Calculated properties

| crystal | case | method | remark | electronic contribution to the reaction energy [eV] | Gibbs reaction energy at 200 °C, all gases at 1 bar each [eV] | Gibbs reaction energy at 300 °C, all gases at 1 bar each [eV] | Gibbs reaction energy at 400 °C, all gases at 1 bar each [eV] |
|---|---|---|---|---|---|---|---|
| reaction Ru(cod)(CO)3(g) + 8 HCOOH(g) → Ru(s) + 19 CO(g) + 14 H2(g) | cod: 1,5-cyclooctadiene | r2SCAN+rVV10//rev-vdW-DF2 | this method missed its lab check, putting depositions too far uphill | 24.66 | 4.75 | 1.40 | -1.97 |
| reaction Rh(MeCp)(chd)(g) + 6 (CH3)2NNH2(g) → Rh(s) + C6H6(g) + 6 CH3NCH2(g) + 6 HCN(g) + 21/2 H2(g) | chd: 1,3-cyclohexadiene | r2SCAN+rVV10//rev-vdW-DF2 | this method missed its lab check, putting depositions too far uphill | 12.54 | -1.92 | -4.30 | -6.72 |